Computed values

Calculations on the reaction 1/2 O2(g) → O(surface) on 4H-SiC(000-1), with one H on each top C atom, after adsorbing 12.2 O per nm² (0.98 nm² cell) with HSE06//r2SCAN+rVV10 (remark: r2SCAN+rVV10 missed its lab check on metals; a rebuilt layer, which a real surface needn't reach; on the hexagonally stacked one of this polytype's two terraces) yield a coverage-averaged reaction energy, 0 → this coverage of -3.03 eV and a mean ΔE_rxn from 6.1 nm⁻² up to this coverage of -3.81 eV.
Calculations on substitutional Re on the Al site in CuAu-ordered GaAlAs2 (P-4m2, tetragonal) (an ordered alloy) with r2SCAN (remark: the spin is unsure) yield an unpaired electron count at charge +2 of 2, an unpaired electron count at charge +1 of 1, an unpaired electron count at charge 0 of 0.0, an unpaired electron count at charge -1 of 1, a Re site-projected magnetic moment inside the PAW augmentation sphere, defect charge +2 of 1.44 Bohr magnetons and a Re site-projected magnetic moment inside the PAW augmentation sphere, defect charge +1 of 0.78 Bohr magnetons.
Calculations on an added W atom in NiSi (Pnma, orthorhombic) (having taken the site of one Ni, which it pushed off) with r2SCAN yield a net Bader charge of tungsten of 0.15 e, an atomic magnetic moment of tungsten of 0 Bohr magnetons, a defect relaxation volume of 20.7 Å³, a minimum W-Si distance of 2.39 Å and a minimum W-Ni distance of 2.73 Å.
Calculations on Ti5 cluster on Rh(111) (lowest heaped or upright form) with PBEsol yield a shortest Ti-Ti bond length in the cluster of 2.49 Å, a shortest distance to a surface Rh atom of 2.26 Å, a Q_Bader of the cluster of 3.43 e, a sum of the Hirshfeld spin moments of the cluster atoms of 2.3 Bohr magnetons and an adhesion energy of the cluster to the support, without cluster relaxation energy (positive = attractive) of 18.42 eV.